Simulation summary

[DFT-HSE06] Fe1 Pt1 Ta4 (P4/mcc, tetragonal), neutral Fe-site vacancy (V_Fe), simulation box of 24 atoms: density of states within about 0.4 eV of the Fermi energy = 0.741 states/eV per atom
[DFT-HSE06] Mo1 O6 Sc2 (0 0 1) surface (P42/mnm, tetragonal), thickness t = 18.5 Å: E_vac − E_VBM = 5.2 eV
[DFT-PBEsol] Ba1 Br5 Cs1 Li2 (P4/mmm, tetragonal), Gd atom occupying a Ba lattice site (Gd_Ba), 1 out of 4: energy of substitution = 2.2 eV
[DFT-HSE06] MgVI4, neutral I-on-V antisite in a sheet, 36-atom cell: E_vac − E_VBM = 5.9 eV
[PET-OMat-S (machine-learned potential)] Ag1 Ba1 Pd1 Zn1 (R3m, rhombohedral): mean atomic volume = 26 Å^3/atom
[DFT-PBEsol] Ga4Al2P3As3 (Pm), neutral Ga-on-Al antisite (site 2 of 2), 24-atom cell, from the pure elements: E_f = 0.3 eV
[DFT-HSE06] Ag11 Cu1 Sb1 Sn3 (Pmm2, orthorhombic), neutral Ag-site vacancy (V_Ag) (site 2 of 6), 32-atom supercell, referenced to the pure elements (remark: doubtful: it includes the strain energy of another functional's geometry): E_f = 0.3 eV
[DFT-PBEsol] Cr4 Ga1 (I4/m, tetragonal), vanadium atom occupying a Cr lattice site, 8.33% V-doped (remark: doubtful: the average over energy may be far from the value at the Fermi level itself, and can even change the other way): density of states within about 0.4 eV of the Fermi energy = 0.734 states/eV per atom
[DFT-r2SCAN] Pd1 Ru1 Si2 Y1 (I-4m2, tetragonal), Zn atom occupying a Si lattice site (Zn_Si), 1 out of 10: unit cell dimension a = 4.075 Å, cell length c = 10.03 Å, mean dopant–neighbour distance over the 5 closest atoms = 2.501 Å, change in average atomic volume = 0.791 %
[HSE03] Ag1 Bi1 In1 (1 1 0) surface (F-43m, cubic), thickness t = 12.0 Å (remark: doubtful: it includes the strain energy of another functional's geometry): surface energy σ = 0.4 J/m^2
[r²SCAN+rVV10] Br3 Cs1 In1 (1 1 0) surface (Fm-3m, cubic), thickness t = 16.1 Å: surface energy σ = 0.2 J/m^2
[DFT-r2SCAN] tungsten tetraboride (WB4) (P63/mmc, hexagonal), (10-10) surface, thickness t = 10.2 Å: work function = 5.4 eV
[DFT-PBEsol] Cd2Zn3S2Se3 (Imm2): orientationally averaged effective hole mass (harmonic average) = 0.255 m_0, GH = 22.98 GPa, VRH-averaged elastic modulus E = 61.55 GPa, Voigt-Reuss-Hill Poisson ratio ν_VRH = 0.339, aggregate compressional wave velocity VP = 4.272 km/s
[TPSSh] Ba1 Cu1 La1 S3 (Cmcm, orthorhombic): energy at which optical absorption first reaches 10 per micrometre = 3.535 eV, R at 589 nm = 19.81 %, refractive index at a wavelength of 589 nm = 2.604, Im(ñ) at 589 nm = 0.001, refractive index at a wavelength of 193 nm = 2.573, Im(ñ) at 193 nm = 1.495
[DFT-r2SCAN] LiCu2AgZrSe4 (P-42m): formation energy = -0.8 eV/atom
[r²SCAN+SOC] ScAuIn (P63/mmc), (10-10) surface, 12.4 Å film: density of states within about 0.2 eV of the Fermi energy = 0.588 states/eV per atom
[PET-OMAD-S (machine-learned potential)] Sc1 Zn2 (11-20) surface (P6/mmm, hexagonal), thickness t = 4.3 Å: surface energy σ = 1.5 J/m^2
[optB88-vdW] Cu3AsSe4 (I-42m), Pd substituting for As, 1 in 4 (remark: doubtful: it includes the strain energy of another functional's geometry): energy of substitution = 0.1 eV
[DFT-HSE06] Rb2HgGeSe4 (I-4): unit cell dimension a = 7.755 Å, cell length c = 8.794 Å, mass per unit volume = 4.773 g/cm^3, mean nearest-neighbour distance = 2.696 Å, shortest interatomic contact = 2.369 Å
[r²SCAN+rVV10] Co5 Sb5 V4 (I-4, tetragonal), Zr atom occupying a vanadium lattice site (Zr_V), 1 out of 8: energy of substitution = -0.4 eV
[r²SCAN+rVV10] nickel dioxide (NiO2), Cl atom occupying an O lattice site (Cl_O) in a sheet, 1 out of 24: net spin magnetization integrated over the cell = 1 μB
[DFT-HSE06] Bi2 Ca2 Cd1 (1 0 0) surface (Cmc21, orthorhombic), thickness t = 9.5 Å: mean nearest-neighbour distance = 3.008 Å, film thickness t from the outermost nuclear positions = 7.825 Å, shortest interatomic contact = 2.872 Å
[DFT-HSE06] Ca1 Co2 P1 Si1 (I4mm, tetragonal), neutral Si-site vacancy (V_Si), simulation box of 25 atoms: density of states within about 0.4 eV of the Fermi energy = 0.266 states/eV per atom
[DFT-PBEsol] Co1 Cu3 Se4 (P-43m, cubic) (remark: doubtful): net spin moment = 0.2 μB per atom